At the r2SCAN+rVV10 level, SrCaMnTe3 (Cmcm) shows a calculated smallest direct band-gap energy E$_g$,dir of 1.80 eV and a calculated E$_g$ (with SOC) of 1.48 eV.